Calculated properties

## GaB4As3PSb [P1], -1.6% uniaxial strain along [100]
r2SCAN meta-GGA results
mean atomic volume: 15 A^3/atom